{"compound": "Mn substituting for Sc at the Σ11 (113)[1-10] symmetric tilt grain boundary in L12 Al3Sc", "system": "0.9 solute atoms per nm²", "method": "DFT-r2SCAN", "d_min(Mn-Al) [Å]": 2.64, "d_min(Mn-Sc) [Å]": 2.93, "Bader charge on the manganese solute [e]": -0.33, "expansion normal to the boundary relative to the clean boundary [Å]": -0.05, "magnetic moment at the Mn solute site [μ_B]": 3.40}